DFT-PBEsol predicts that the band of the antisymmetric Si-C stretch of CH3 bonded to Si (mixed with the rock of CH3 bonded to Si; skeletal bend at Si bonded to two C, N and O; one mode per cell) at the reacting site after the step O-H* + SiMe3(NC4H8) → O-SiMe2(NC4H8)* + CH4 on low-cristobalite SiO2(101) (single-silanol coverage: 4.9 nm⁻²) (cell area 1.6 nm²) (remark: the product may have lower forms) has a mean length of the stretching bonds of 1.857 Å. r²SCAN+rVV10 predicts that the band of the Si-H stretch of SiH bonded to three Si (2 modes per cell) at the reacting site after the step SiHCl3(g) → SiHCl2* + Cl* (at two neighbouring top atoms (bare Si and bare Si)) on Si(111) surface with all other sites capped by H (cell area 1.2 nm²) (remark: not checked against measurements; the product may have lower forms) has an infrared intensity (per cell, field normal to the surface) of 11 km/mol. r²SCAN ΔSCF on r²SCAN+rVV10 geometries predicts that a Si atom (in SiH; bonded to H, and to 3 Pt of the surface) of reacted SiH4 (split into SiH (on Pt) and 3 × H (on Pt)) on adsorbate-free Pt (111) facet (adsorbed at an areal density of 0.94/nm²) (remark: not checked against measurements; other products may be lower) has a core-level Si 2p3/2 binding-energy shift (relative to Si bonded to 4 H in gaseous SiH4, after adding the adsorbate-free surface's work function) of -1.64 eV, an initial-state part of the Si 2p3/2 shift (relative to Si bonded to 4 H in gaseous SiH4, after adding the adsorbate-free surface's work function) of 2.27 eV and a final-state (screening) part of the Si 2p3/2 shift (relative to Si bonded to 4 H in gaseous SiH4, after adding the adsorbate-free surface's work function) of -3.91 eV. RPBE on r²SCAN+rVV10 geometries predicts that FE Hf0.5Zr0.5O2(111) (Pca2_1) between (111)-oriented platinum plates with no voltage across them (6 cation planes thick, ordered alloy, fcc Pt strained to fit the film, abrupt single-domain model, polarization counted from cubic fluorite, polarized from bottom to top, with one O vacancy just above cation plane 5 from the bottom (by its place in the cubic fluorite), on a site that is fourfold in the bulk, one per 45 Å², neutral cell) (remark: not checked against measurements; an electrode reconstructed) has a vacancy formation energy (relative to O2 at 0 K, uncorrected) of 4.53 eV.